Simulation summary

PtFe₃N (Pm3̄m) by r²SCAN -> mean on-site interatomic force constant (IFC) for Fe 167 N/m, mean on-site interatomic force constant (IFC) for Pt 124 N/m, mean on-site interatomic force constant (IFC) for N 259 N/m
FeCu₂SiS₄ (I4̄2m) by r²SCAN -> mean on-site interatomic force constant (IFC) for Cu 71 N/m, mean on-site interatomic force constant (IFC) for Fe 119 N/m, mean on-site interatomic force constant (IFC) for Si 272 N/m, mean on-site interatomic force constant (IFC) for S 174 N/m
AgMn2InSe4 (I-42m) by r2SCAN+rVV10 -> mean on-site interatomic force constant (IFC) for Ag 51 N/m, mean on-site interatomic force constant (IFC) for Mn 102 N/m, mean on-site interatomic force constant (IFC) for In 141 N/m, mean on-site interatomic force constant (IFC) for Se 121 N/m
cubic tin tungstate by r²SCAN -> mean on-site interatomic force constant (IFC) for Sn 130 N/m, mean on-site interatomic force constant (IFC) for W 1050 N/m, mean on-site interatomic force constant (IFC) for O 259 N/m
AgYCaSe₃ (P2₁/m) by r2SCAN+rVV10 -> mean on-site interatomic force constant (IFC) for Ag 75 N/m, mean on-site interatomic force constant (IFC) for Ca 52 N/m, mean on-site interatomic force constant (IFC) for Y 122 N/m, mean on-site interatomic force constant (IFC) for Se 93 N/m
HfMnBa₂Se₅ (Cmc2₁) by r2SCAN+rVV10 -> mean on-site interatomic force constant (IFC) for Ba 74 N/m, mean on-site interatomic force constant (IFC) for Mn 109 N/m, mean on-site interatomic force constant (IFC) for Hf 126 N/m, mean on-site interatomic force constant (IFC) for Se 97 N/m
BeSnSb2 (I-42d) by r2SCAN+rVV10 -> mean on-site interatomic force constant (IFC) for Be 107 N/m, mean on-site interatomic force constant (IFC) for Sn 146 N/m, mean on-site interatomic force constant (IFC) for Sb 141 N/m
FeGeOS (Pca21) by r²SCAN -> mean on-site interatomic force constant (IFC) for Fe 114 N/m, mean on-site interatomic force constant (IFC) for Ge 159 N/m, mean on-site interatomic force constant (IFC) for O 152 N/m, mean on-site interatomic force constant (IFC) for S 117 N/m